isolated neutral Nb–La diatomic system, lowest electronic state found, relative to the separate atoms; scalar-relativistic MP2 (remark: not checked against measurements); energy relative to the separated atoms at R = 0.8 Å 635.2 eV; energy relative to the separated atoms at R = 0.9 Å 402.4 eV; energy relative to the separated atoms at R = 1 Å 261.6 eV; energy relative to the separated atoms at R = 1.1 Å 168.7 eV; energy relative to the separated atoms at R = 1.2 Å 110.2 eV; energy relative to the separated atoms at R = 1.3 Å 70.97 eV
an isolated pair of neutral Li and Sb atoms, lowest electronic state found, relative to the separate atoms; scalar-relativistic MP2 (remark: not checked against measurements); energy relative to the separated atoms at R = 0.8 Å 83.45 eV; energy relative to the separated atoms at R = 0.9 Å 53.05 eV; energy relative to the separated atoms at R = 1 Å 34.69 eV; energy relative to the separated atoms at R = 1.1 Å 23.36 eV; energy relative to the separated atoms at R = 1.2 Å 16.17 eV; energy relative to the separated atoms at R = 1.3 Å 11.44 eV
isolated neutral Na–Kr diatomic system, lowest electronic state found, relative to the separate atoms; scalar-relativistic MP2 (remark: not checked against measurements); energy relative to the separated atoms at R = 3 Å 0.148 eV; energy relative to the separated atoms at R = 3.25 Å 0.091 eV; energy relative to the separated atoms at R = 3.5 Å 0.055 eV
isolated neutral Ba–Ir diatomic system, lowest electronic state found, relative to the separate atoms; scalar-relativistic Hartree-Fock (remark: not checked against measurements; lacks spin-orbit coupling, which matters here); energy relative to the separated atoms at R = 1.2 Å 135.2 eV; energy relative to the separated atoms at R = 1.3 Å 85.22 eV; energy relative to the separated atoms at R = 1.4 Å 53.57 eV; energy relative to the separated atoms at R = 1.5 Å 33.36 eV; energy relative to the separated atoms at R = 1.6 Å 20.43 eV; energy relative to the separated atoms at R = 1.8 Å 7.153 eV